Within DFT-PBEsol, an Ag-on-Bi substitution in Au5 Bi1 Cu1 (#123) (1 out of 4) is found to have a density of states within about 0.4 eV of the Fermi level of 0.336 states/eV per atom.

Within SG4, Mo5 Nb1 Ta1 Ti1 (#71) is found to have a density of states within about 0.4 eV of the Fermi level of 0.817 states/eV per atom.

Within DFT-PBEsol, FeCo3Ga4 (P4/mmm) is found to have a density of states within about 0.4 eV of the Fermi level of 0.691 states/eV per atom, a spin polarisation near the Fermi level of -7.87 % and a largest spin moment on one atom of 0.199 μB.

An In-on-Ag substitution (site 1 of 3) in Ag9 Mg2 Sr1 (#12) (1 out of 27) was studied in r2SCAN+D3(BJ), where its density of states within about 0.4 eV of the Fermi level equals 0.340 states/eV per atom.

Au1 Fe4 Ti1 (#216) was studied in WC (remark: doubtful), where its density of states within about 0.4 eV of the Fermi level equals 0.971 states/eV per atom, its spin polarisation near the Fermi level equals -32.57 % and its largest spin moment on one atom equals 2.027 μB.

A neutral Pt interstitial in Mg12PtIn3 (P4/mmm) (32-atom cell) was studied in r2SCAN-L, where its density of states within about 0.4 eV of the Fermi level equals 0.399 states/eV per atom.

A Co-on-Mo substitution in D019 MoIr3 (doped with 25% cobalt) was studied in DFT-PBEsol, where its density of states within about 0.4 eV of the Fermi level equals 0.773 states/eV per atom, its spin polarisation near the Fermi level equals -2.87 %, its net spin moment of the cell equals 3.411 μB and its largest spin moment on one atom equals 1.969 μB.

Within DFT-r2SCAN, Ge substituting for As in Ba2Au2SnAs (P-6m2) (1 in 4) is found to have a density of states within about 0.4 eV of the Fermi level of 0.528 states/eV per atom.

Ca4 Cd1 Zn3 (#69) was studied in N12, where its density of states within about 0.4 eV of the Fermi level equals 0.695 states/eV per atom.

A neutral Si vacancy (site 1 of 2) in W3MoSi2C6 (P3m1) (48-atom cell) was studied in DFT-PBEsol, where its density of states within about 0.4 eV of the Fermi level equals 0.435 states/eV per atom.

A Ga-on-Al substitution (site 2 of 3) in Al5 Ta1 Ti4 (#123) (1 out of 20) was studied in r2SCAN-L, where its density of states within about 0.4 eV of the Fermi level equals 0.776 states/eV per atom.

Neutral antisite Pd on the Sc sublattice (site 2 of 2) in Pd12 Sb1 Sc3 (#123) (32-atom supercell) was studied in SG4, where its density of states within about 0.4 eV of the Fermi level equals 0.702 states/eV per atom.

Within DFT (LDA), a neutral Au monovacancy (site 3 of 3) in Ag6 Au5 Cu1 (#71) (36-atom supercell) is found to have a density of states within about 0.4 eV of the Fermi level of 0.271 states/eV per atom.

Within DFT-HSE06, Cr6 Mg1 P4 (#187) is found to have a density of states within about 0.4 eV of the Fermi level of 0.331 states/eV per atom, a spin polarisation near the Fermi level of -2.62 % and a largest spin moment on one atom of 1.879 μB.

Within DFT (LDA), a neutral Ta monovacancy (site 2 of 2) in C4 Hf1 Ta3 (#65) (32-atom supercell) is found to have a density of states within about 0.4 eV of the Fermi level of 0.252 states/eV per atom.

A neutral Al monovacancy (site 4 of 7) in Al11 Hf5 (#99) (32-atom supercell) was studied in HSE12, where its density of states within about 0.4 eV of the Fermi level equals 0.281 states/eV per atom.